Simulation summary

Compound	Case	Functional	Remark	Result
reaction Mo(CH2CHCH2)Cp(CO)2* + O* → MoCp(CO)2* + CH2CH(CH2)O* on Mo(111)	-	r²SCAN+rVV10//rev-vdW-DF2	this method puts whole depositions too far uphill	ΔE_rxn (species adsorbed separately) 0.62 eV
GeSe2 glass	reaction Ge-Se + HF → Ge-F + H-Se of one molecule with one Ge-Se bond, local geometry of one site selected for a low transition state: Ge–Se 2.44 Å, Ge–Se–Ge 94°, 2 Se nearest neighbours at the attacked Ge, 2 Ge at the leaving Se	r²SCAN+rVV10	this method missed its lab check on reaction energies; a learned potential made the glass; the attacked bond doesn't fully break	E(product) − E(empty glass) − E(free molecule) 0.06 eV